First-principles data

Y2SiTe (R-3m, No. 166) was studied in r²SCAN+rVV10, where its D(EF) equals 0.12 per eV per atom.
NaLuPd6O8 (Pm-3) was studied in r²SCAN, where its D(EF) equals 0.14 per eV per atom.
HfPdAu (P4/nmm, No. 129) was studied in r²SCAN, where its D(EF) equals 0.31 per eV per atom.
Within r²SCAN, iron monosilicide (FeSi) (C2/m, No. 12) is found to have a D(EF) of 0.33 per eV per atom.
NiSn4 (Fddd, No. 70) was studied in r²SCAN, where its D(EF) equals 0.43 per eV per atom.
Within r²SCAN, YMn9Fe3 (C2/m, No. 12) is found to have a D(EF) of 0.63 per eV per atom.
Within r²SCAN, Nb2WRh (P4/mmm, No. 123) is found to have a D(EF) of 0.82 per eV per atom.
Within r²SCAN, Ag6Zn5Ga (Cmmm, No. 65) is found to have a D(EF) of 0.23 per eV per atom.